W_Ga + H near the interface of amorphous Al$_{2}$O$_{3}$ on amorphous InGa$_{3}$Zn$_{2}$O$_{8}$, at a depth of 6.4 Å in amorphous InGa$_{3}$Zn$_{2}$O$_{8}$ from interface 1 by TASK (remark: one site in one model; shallow levels aren't counted; includes a wider rearrangement of the stack) -> stable charge with the Fermi level at the VBM of amorphous InGa3Zn2O8 4 e, stable charge with the Fermi level at the CBM of amorphous InGa3Zn2O8 3 e
oxygen vacancy with incorporated nitrogen near the interface between amorphous HfO$_{2}$ and the amorphous InGa$_{3}$Zn$_{2}$O$_{8}$ beneath it, at a depth of 0.7 Å in amorphous InGa$_{3}$Zn$_{2}$O$_{8}$ from interface 1 by TASK (remark: one site in one model; shallow levels aren't counted; includes a wider rearrangement of the stack; a more oxidized form may be more stable) -> stable charge with the Fermi level at the VBM of amorphous InGa3Zn2O8 5 e